Computed values

[rev-vdW-DF2] SnPt4Se10 (P-3m1, trigonal), Pb_Sn defect, 1 out of 4 (remark: doubtful: the average over energy may be far from the value at the Fermi level itself, and can even change the other way): electronic DOS in a window of about ±0.4 eV centered on the Fermi energy = 0.199 states/eV per atom
[rev-vdW-DF2] Ti3NiAg2Al15 (Cm, monoclinic): electronic DOS in a window of about ±0.4 eV centered on the Fermi energy = 0.498 states/eV per atom
[DFT-r2SCAN] BaSr2In3 (P4/mmm), (101) surface, 7.7 Å film: calculated band-gap energy = 0.00 eV
[DFT-HSE06] TiMo2Mn (F-43m), Fe substituting for Mn, 1 in 8: ΔE_sub = -0.71 eV
[DFT-r2SCAN] Nb5Cr4Fe (P4/mmm, tetragonal), (1 0 1) slab, 12.0-Å-thick slab: electronic DOS in a window of about ±0.2 eV centered on the Fermi energy = 0.823 states/eV per atom, spin polarization near the Fermi level = -23.03 %, maximum local spin moment = 3.529 μ_B
[TM] W3VS7Se (Pm, monoclinic), neutral vanadium-on-W antisite (next to 4 S and 2 Se), simulation box of 24 atoms: electronic DOS in a window of about ±0.4 eV centered on the Fermi energy = 0.416 states/eV per atom
[DFT-HSE06] Mo3WOs2Te8 (P1): density ρ = 8.681 g/cc, mean nearest-neighbour distance = 2.664 Å, lattice constant a = 7.073 Å, cell parameter along the b axis = 7.093 Å, lattice constant c = 7.196 Å, mean bond length at the Mo site for 9-fold coordination = 2.731 Å
[r²SCAN+SOC] Ta2AgAl3 (P63/mmc, hexagonal), Al_Ag^0 defect, pure-element reservoirs, 36-atom supercell (remark: doubtful: it includes the strain energy of another functional's geometry): E_f = -0.17 eV
[DFT (LDA)] Pd2BiO4 (P-1, triclinic), Sn_Bi defect, 1 out of 4: electronic DOS in a window of about ±0.4 eV centered on the Fermi energy = 0.232 states/eV per atom
[DFT-HSE06] Mn4CrO8 (C2/m, monoclinic), Ni_Mn defect (site 2 of 3), 1 out of 8 (remark: not the ground state; doubtful: it includes the strain energy of another functional's geometry): ΔE_sub = 1.19 eV
[OFR2] BaSn5Te6 (C2/m, monoclinic), (0 1 0) slab, 13.6-Å-thick slab: CBM depth below vacuum = 4.23 eV
[PET-OMat-S+D3(BJ) (machine-learned potential)] Cd3Hg2Se5 (Cm), In substituting for Cd (site 2 of 2), 1 in 9: ΔE_sub = 0.05 eV
[r²SCAN+rVV10] CrBr2 (P42/mnm, tetragonal), (0 0 1) slab, 7.5-Å-thick slab: maximum local spin moment = 3.919 μ_B
[DFT (LDA)] CoPtNi3 (R3m), (11-20) surface, 7.7 Å film: total magnetic moment per atom = 0.82 μB per atom
[TASK] Mg2PdO4 (Imma, orthorhombic), V_Mg^0 defect (4-fold site), simulation box of 56 atoms: total spin magnetic moment of the cell = 1.937 μ_B, maximum local spin moment = 0.479 μ_B
[DFT-r2SCAN] Fe4Pt3Ni (P4/mmm, tetragonal), (1 1 0) slab, 9.4-Å-thick slab: specific surface energy = 2.26 J m-2